{"compound": "Hg3ZnS3Te", "space_group": "Pm", "method": "SevenNet-0 (machine-learned potential)", "Voigt–Reuss–Hill shear modulus [GPa]": 12.45, "Young's modulus E in the Hill approximation [GPa]": 34.20, "isotropic Poisson ratio (VRH)": 0.374, "longitudinal wave velocity of the polycrystalline aggregate [km s⁻¹]": 3.043, "polycrystalline transverse sound velocity [km s⁻¹]": 1.365, "elastic Debye temperature θD [K]": 151.5}
{"compound": "CaZnC2N4", "space_group": "R-3m", "system": "(1,1) superlattice", "method": "DFT (PBEsol)", "Voigt–Reuss–Hill shear modulus [GPa]": 15.87, "Young's modulus E in the Hill approximation [GPa]": 45.09, "elastic stiffness constant C11 [GPa]": 96.94, "elastic stiffness constant C12 [GPa]": 73.63, "elastic stiffness constant C13 [GPa]": 71.39, "elastic stiffness constant C33 [GPa]": 305.5}
{"compound": "MgPdO3", "space_group": "R-3", "method": "PET-OMat-S (machine-learned potential)", "Voigt–Reuss–Hill shear modulus [GPa]": 73.07, "Young's modulus E in the Hill approximation [GPa]": 189.1, "elastic stiffness constant C11 [GPa]": 268.9, "elastic stiffness constant C12 [GPa]": 115.1, "elastic stiffness constant C13 [GPa]": 103.1, "elastic stiffness constant C33 [GPa]": 208.1}
{"compound": "LiYBr4", "space_group": "C2/m", "method": "rVV10", "Voigt–Reuss–Hill shear modulus [GPa]": 9.12, "Young's modulus E in the Hill approximation [GPa]": 23.42, "isotropic Poisson ratio (VRH)": 0.283}
{"compound": "CsLiCdS2", "space_group": "I-4m2", "method": "PET-OMat-S (machine-learned potential)", "Voigt–Reuss–Hill shear modulus [GPa]": 12.99, "Young's modulus E in the Hill approximation [GPa]": 32.98, "elastic stiffness constant C11 [GPa]": 54.94, "elastic stiffness constant C12 [GPa]": 9.69, "elastic stiffness constant C13 [GPa]": 13.38, "elastic stiffness constant C33 [GPa]": 35.21}
{"compound": "BaSrSn2Se4", "space_group": "P2/m", "method": "DFT (PBEsol)", "Voigt–Reuss–Hill shear modulus [GPa]": 25.23, "Young's modulus E in the Hill approximation [GPa]": 64.42, "isotropic Poisson ratio (VRH)": 0.277, "longitudinal wave velocity of the polycrystalline aggregate [km s⁻¹]": 3.877, "polycrystalline transverse sound velocity [km s⁻¹]": 2.155}
{"compound": "Ti3Pd3GeSi2", "space_group": "P-62m", "method": "PET-OMat-S (machine-learned potential)", "Voigt–Reuss–Hill shear modulus [GPa]": 60.61, "Young's modulus E in the Hill approximation [GPa]": 160.8, "elastic stiffness constant C11 [GPa]": 226.2, "elastic stiffness constant C12 [GPa]": 112.0, "elastic stiffness constant C13 [GPa]": 130.4, "elastic stiffness constant C33 [GPa]": 196.2}
{"compound": "LiAgAl2S4", "space_group": "I-4", "method": "PET-MAD-S 1.6 (machine-learned potential)", "Voigt–Reuss–Hill shear modulus [GPa]": 21.96, "Young's modulus E in the Hill approximation [GPa]": 58.07, "elastic stiffness constant C11 [GPa]": 74.52, "elastic stiffness constant C12 [GPa]": 41.04, "elastic stiffness constant C13 [GPa]": 46.90, "elastic stiffness constant C33 [GPa]": 71.68}
{"compound": "Ag2ZnSnS3Te", "space_group": "Cm", "method": "DFT (PBEsol)", "Voigt–Reuss–Hill shear modulus [GPa]": 17.06, "Young's modulus E in the Hill approximation [GPa]": 46.58, "isotropic Poisson ratio (VRH)": 0.365, "longitudinal wave velocity of the polycrystalline aggregate [km s⁻¹]": 3.865, "polycrystalline transverse sound velocity [km s⁻¹]": 1.782, "elastic Debye temperature θD [K]": 206.9}
{"compound": "Ga4P2AsSb", "space_group": "P-42m", "method": "GFN1-xTB (tight binding)", "Voigt–Reuss–Hill shear modulus [GPa]": 27.93, "Young's modulus E in the Hill approximation [GPa]": 73.05, "elastic stiffness constant C11 [GPa]": 90.24, "elastic stiffness constant C12 [GPa]": 52.31, "elastic stiffness constant C13 [GPa]": 48.40, "elastic stiffness constant C33 [GPa]": 91.80}
{"compound": "Zn4SeS2Te", "space_group": "Cm", "method": "PET-MAD-S 1.6 (machine-learned potential)", "Voigt–Reuss–Hill shear modulus [GPa]": 29.26, "Young's modulus E in the Hill approximation [GPa]": 75.88, "maximum phonon frequency at Γ (simulation cell) [cm^-1]": 296.2, "energy of mixing ΔE_mix (reference states: Zn4S3Te and Zn4Se3Te, both in space group Cm) [meV/atom]": 8.105, "isotropic Poisson ratio (VRH)": 0.297, "longitudinal wave velocity of the polycrystalline aggregate [km s⁻¹]": 4.544}
{"compound": "MgYCuZn", "space_group": "F-43m", "method": "PET-MAD-S 1.6 (machine-learned potential)", "Voigt–Reuss–Hill shear modulus [GPa]": 28.06, "Young's modulus E in the Hill approximation [GPa]": 73.30, "elastic stiffness constant C11 [GPa]": 89.69, "elastic stiffness constant C12 [GPa]": 49.55, "elastic stiffness constant C44 [GPa]": 35.13, "isotropic Poisson ratio (VRH)": 0.306}
{"compound": "MgY2HfO6", "space_group": "R-3", "method": "PET-OMAD-S (machine-learned potential)", "Voigt–Reuss–Hill shear modulus [GPa]": 76.83, "Young's modulus E in the Hill approximation [GPa]": 191.4, "elastic stiffness constant C11 [GPa]": 313.9, "elastic stiffness constant C12 [GPa]": 122.7, "elastic stiffness constant C13 [GPa]": 26.69, "elastic stiffness constant C33 [GPa]": 205.1}
{"compound": "TaMoIr2", "space_group": "Pmmm", "method": "MACE-MPA-0 (machine-learned potential)", "Voigt–Reuss–Hill shear modulus [GPa]": 136.1, "Young's modulus E in the Hill approximation [GPa]": 353.1, "isotropic Poisson ratio (VRH)": 0.297, "longitudinal wave velocity of the polycrystalline aggregate [km s⁻¹]": 5.179, "polycrystalline transverse sound velocity [km s⁻¹]": 2.783, "elastic Debye temperature θD [K]": 370.1}
{"compound": "LiGeP", "space_group": "P3m1", "method": "PET-OMat-S+D3(BJ) (machine-learned potential)", "Voigt–Reuss–Hill shear modulus [GPa]": 23.37, "Young's modulus E in the Hill approximation [GPa]": 59.66, "elastic stiffness constant C11 [GPa]": 115.3, "elastic stiffness constant C12 [GPa]": 30.38, "elastic stiffness constant C13 [GPa]": 20.29, "elastic stiffness constant C33 [GPa]": 55.51}
{"compound": "MnSiO3", "space_group": "R-3", "method": "PET-OMat-S (machine-learned potential)", "Voigt–Reuss–Hill shear modulus [GPa]": 81.12, "Young's modulus E in the Hill approximation [GPa]": 211.5, "isotropic Poisson ratio (VRH)": 0.304}
{"compound": "Cd5ZnSe3Te3", "space_group": "P3m1", "method": "Stillinger-Weber (force field)", "Voigt–Reuss–Hill shear modulus [GPa]": 24.97, "Young's modulus E in the Hill approximation [GPa]": 64.13, "elastic stiffness constant C11 [GPa]": 82.76, "elastic stiffness constant C12 [GPa]": 33.37, "elastic stiffness constant C13 [GPa]": 30.67, "elastic stiffness constant C33 [GPa]": 90.56}
{"compound": "Mg6HgSe3Te4", "space_group": "R3m", "method": "MACE-MPA-0 (machine-learned potential)", "Voigt–Reuss–Hill shear modulus [GPa]": 13.85, "Young's modulus E in the Hill approximation [GPa]": 37.22, "elastic stiffness constant C11 [GPa]": 62.82, "elastic stiffness constant C12 [GPa]": 30.63, "elastic stiffness constant C13 [GPa]": 25.68, "elastic stiffness constant C33 [GPa]": 68.08}
{"compound": "CsKH2I4", "space_group": "I422", "method": "PET-MAD-S 1.6 (machine-learned potential)", "Voigt–Reuss–Hill shear modulus [GPa]": 4.76, "Young's modulus E in the Hill approximation [GPa]": 12.28, "elastic stiffness constant C11 [GPa]": 17.08, "elastic stiffness constant C12 [GPa]": 11.12, "elastic stiffness constant C13 [GPa]": 5.98, "elastic stiffness constant C33 [GPa]": 11.34}
{"compound": "Ag2Zn2In2Te3Se3", "space_group": "P1", "method": "PET-OMAD-S (machine-learned potential)", "Voigt–Reuss–Hill shear modulus [GPa]": 16.78, "Young's modulus E in the Hill approximation [GPa]": 45.14, "maximum phonon frequency at Γ (simulation cell) [cm^-1]": 214.0, "energy of mixing ΔE_mix (reference states: AgZnInTe3 and AgZnInSe3, both in space group Cm) [meV/atom]": 8.900, "isotropic Poisson ratio (VRH)": 0.345, "longitudinal wave velocity of the polycrystalline aggregate [km s⁻¹]": 3.485}
{"compound": "Mg2CdNd", "space_group": "Fm-3m", "method": "HSE12", "Voigt–Reuss–Hill shear modulus [GPa]": 24.34, "Young's modulus E in the Hill approximation [GPa]": 67.49, "elastic stiffness constant C11 [GPa]": 120.5, "elastic stiffness constant C12 [GPa]": 88.20, "elastic stiffness constant C44 [GPa]": 32.03, "maximum phonon frequency at Γ (simulation cell) [cm^-1]": 214.2}
{"compound": "Sc3SnC", "space_group": "Pm-3m", "method": "PET-OMAD-S (machine-learned potential)", "Voigt–Reuss–Hill shear modulus [GPa]": 82.94, "Young's modulus E in the Hill approximation [GPa]": 196.2, "elastic stiffness constant C11 [GPa]": 231.7, "elastic stiffness constant C12 [GPa]": 38.98, "elastic stiffness constant C44 [GPa]": 75.04, "maximum phonon frequency at Γ (simulation cell) [cm^-1]": 547.1}
{"compound": "Sc2Ni8AlIn", "space_group": "Immm", "method": "MACE-MPA-0 (machine-learned potential)", "Voigt–Reuss–Hill shear modulus [GPa]": 58.55, "Young's modulus E in the Hill approximation [GPa]": 152.8, "maximum phonon frequency at Γ (simulation cell) [cm^-1]": 417.9, "energy of mixing ΔE_mix (reference states: ScNi4Al and ScNi4In, both in space group Cmmm) [meV/atom]": -2.141, "isotropic Poisson ratio (VRH)": 0.305, "longitudinal wave velocity of the polycrystalline aggregate [km s⁻¹]": 5.488}
{"compound": "Y4AgIn", "space_group": "P4/mmm", "method": "MACE-MPA-0 (machine-learned potential)", "Voigt–Reuss–Hill shear modulus [GPa]": 24.36, "Young's modulus E in the Hill approximation [GPa]": 62.87, "elastic stiffness constant C11 [GPa]": 76.85, "elastic stiffness constant C12 [GPa]": 24.78, "elastic stiffness constant C13 [GPa]": 44.13, "elastic stiffness constant C33 [GPa]": 73.29}